Crystal	Case	Functional	Remark	Average bond length in cation layer 1 from the positive polar surface [Å]	Average bond length in cation layer 2 from the positive polar surface [Å]	Average bond length in cation layer 3 from the positive polar surface [Å]	Average bond length in cation layer 4 from the positive polar surface [Å]	Average bond length in cation layer 5 from the positive polar surface [Å]	Average bond length in cation layer 6 from the positive polar surface [Å]
a free-standing (011) film of 12 cation layers cut from polar orthorhombic (Pca21) Hf0.5Zr0.5O2	polar axis c, Hf and Zr in alternate planes, bare	r2SCAN+rVV10	not checked against measurements; it may have no barrier to the lower form; only metastable	2.039	2.122	2.130	2.130	2.127	2.123